First-principles data

When Ca8Pd5AuZn2 (Fmm2) (Fmm2 order with 17% unlike pairs) is calculated with HSE, the calculated band gap is 0.00 eV.